formula  space group  system  method  remark  result
ordered Nb0.5Ta0.5N  P-6m2  -1.5% equibiaxial strain in (0001)  PBE  -  ΔE vs. the undeformed cell 11.44 meV/atom; mean in-plane stress (negative in compression) -11.68 GPa
Zn3SSe2  Cmc21  -3% equibiaxial strain in (100)  MACE-MPA-0 (machine-learned potential)  -  ΔE vs. the undeformed cell 13.80 meV/atom; mean in-plane stress (negative in compression) -3.198 GPa
ordered Sr3Si0.5Ge0.5O  Pmma  +1.6% equibiaxial strain in (001)  PBE  -  ΔE vs. the undeformed cell 3.680 meV/atom; mean in-plane stress (negative in compression) 1.397 GPa
Tl4PbTe3  I4/mcm  +1.5% equibiaxial strain in (001)  PBEsol  -  ΔE vs. the undeformed cell 2.203 meV/atom; mean in-plane stress (negative in compression) 0.870 GPa
ordered In0.5Ga0.25Al0.25O  P-31m  -1.5% equibiaxial strain in (0001)  PBE  -  ΔE vs. the undeformed cell 6.578 meV/atom; mean in-plane stress (negative in compression) -5.428 GPa
La3AlC  Pm-3m  +1.5% equibiaxial strain in (001)  PET-MAD-S 1.6 (machine-learned potential)  -  ΔE vs. the undeformed cell 5.370 meV/atom; mean in-plane stress (negative in compression) 2.017 GPa
ordered In0.5Ga1.5O3  R3  +2% equibiaxial strain in (0001)  GFN1-xTB (tight binding)  -  ΔE vs. the undeformed cell 7.061 meV/atom; mean in-plane stress (negative in compression) 4.953 GPa
rutile TiO2  P42/mnm  +1.5% strain applied along the [110] axis  Buckingham (force field)  -  ΔE vs. the undeformed cell 3.088 meV/atom; σ (uniaxial, tension positive) 6.415 GPa
MgZnO2  Pmn21  -1.6% uniaxial strain along [001]  PET-MAD-S 1.6 (machine-learned potential)  -  ΔE vs. the undeformed cell 0.998 meV/atom; σ (uniaxial, tension positive) -1.631 GPa
HfTaMoSi6  P2  +2.4% equibiaxial strain in (100)  SevenNet-0 (machine-learned potential)  -  ΔE vs. the undeformed cell 12.49 meV/atom; mean in-plane stress (negative in compression) 5.447 GPa
Mo2SeS3  -  sheet, -0.8% biaxial strain in its plane  LDA  -  ΔE vs. the undeformed cell 2.323 meV/atom; mean in-plane 2D stress (positive = tensile) -1.424 N/m
4H-SiC  P63mc  shear strain of +2.4% between the [11-20] and [1-100] directions  PBEsol  -  ΔE vs. the undeformed cell 3.566 meV/atom; tangential stress 4.604 GPa
InGa2P3  I-4m2  +2.25% biaxial strain in the (110) plane  PET-OMat-S (machine-learned potential)  -  ΔE vs. the undeformed cell 7.723 meV/atom; mean in-plane stress (negative in compression) 2.349 GPa
CsCl-type RuSi  Pm-3m  -1% equibiaxial strain in (001)  RPBE  -  ΔE vs. the undeformed cell 4.394 meV/atom; mean in-plane stress (negative in compression) -5.509 GPa
BaMgTe2O7  Ama2  -1.5% strain applied along the [100] axis  r2SCAN  -  ΔE vs. the undeformed cell 2.111 meV/atom; σ (uniaxial, tension positive) -3.069 GPa
ScGe2SbTe5  P3m1  +1.6% strain along the [1-100] axis, no transverse cell relaxation  rev-vdW-DF2  -  ΔE vs. the undeformed cell 1.731 meV/atom; σ (uniaxial, tension positive) 1.231 GPa
Ta4NiAl11  C222  +2% equibiaxial strain in (001)  EAM (force field)  doubtful: it relaxed to a cell whose proportions differ from the given one's by over 8%  ΔE vs. the undeformed cell 7.120 meV/atom; mean in-plane stress (negative in compression) 3.193 GPa
rutile-type FeF2  -  -0.5% strain applied along the [001] axis  SevenNet-0 (machine-learned potential)  -  ΔE vs. the undeformed cell 0.071 meV/atom; σ (uniaxial, tension positive) -0.355 GPa
Hf2ZrNbO8  Pmm2  +2% biaxial strain in the (001) plane, other dimensions held  PET-OMat-S (machine-learned potential)  -  ΔE vs. the undeformed cell 15.17 meV/atom; mean in-plane stress (negative in compression) 10.40 GPa
SnGe2  C2/m  +2% biaxial strain in the (001) plane  GFN1-xTB (tight binding)  -  ΔE vs. the undeformed cell 7.036 meV/atom; mean in-plane stress (negative in compression) 2.029 GPa
beta-Si3N4  -  +1% strain applied along the [11-20] axis  GFN1-xTB (tight binding)  -  ΔE vs. the undeformed cell 0.824 meV/atom; σ (uniaxial, tension positive) 2.340 GPa
wurtzite GaN  -  -0.75% equibiaxial strain in (0001)  GFN1-xTB (tight binding)  -  ΔE vs. the undeformed cell 0.997 meV/atom; mean in-plane stress (negative in compression) -1.660 GPa
CrMoO6  -  freestanding sheet, biaxially strained in plane by -0.5%  PET-OMAD-S (machine-learned potential)  -  ΔE vs. the undeformed cell 0.228 meV/atom; mean in-plane 2D stress (positive = tensile) -0.429 N/m
Li4CaMgSi2  R3m  +1% equibiaxial strain in (0001)  PET-OMat-S (machine-learned potential)  -  ΔE vs. the undeformed cell 0.885 meV/atom; mean in-plane stress (negative in compression) 0.769 GPa
rock-salt ScN  Fm-3m  ε_biax = +3.6% in the (001) plane, all other strains zero  LAK  -  ΔE vs. the undeformed cell 36.58 meV/atom; mean in-plane stress (negative in compression) 14.15 GPa
Sr3HfRuO7  I4mm  +1.6% equibiaxial strain in (001)  MACE-MPA-0 (machine-learned potential)  -  ΔE vs. the undeformed cell 5.226 meV/atom; mean in-plane stress (negative in compression) 3.565 GPa
YGe2SbTe5  P3m1  +1.6% strain applied along the [0001] axis  rev-vdW-DF2  -  ΔE vs. the undeformed cell 1.197 meV/atom; σ (uniaxial, tension positive) 0.799 GPa
Sr2AlTaO6  P4/mmm  +1% strain along the [100] axis, no transverse cell relaxation  PBEsol  -  ΔE vs. the undeformed cell 1.195 meV/atom; σ (uniaxial, tension positive) 3.628 GPa
Cu2GaInSe4  I-4  -2.4% biaxial strain in the (001) plane  PBEsol  -  ΔE vs. the undeformed cell 6.194 meV/atom; mean in-plane stress (negative in compression) -1.860 GPa
chalcopyrite CuGaTe2  I-42d  +1.5% uniaxial strain along [001], other dimensions held  PBE  -  ΔE vs. the undeformed cell 1.286 meV/atom; σ (uniaxial, tension positive) 1.019 GPa
La4LuSc3O12  P-1  +2% strain along the [001] axis, no transverse cell relaxation  r2SCAN  -  ΔE vs. the undeformed cell 3.607 meV/atom; σ (uniaxial, tension positive) 4.569 GPa
Ba2NbSnO6  P4/mmm  +0.8% equibiaxial strain in (110)  PET-OMat-S (machine-learned potential)  -  ΔE vs. the undeformed cell 1.238 meV/atom; mean in-plane stress (negative in compression) 1.659 GPa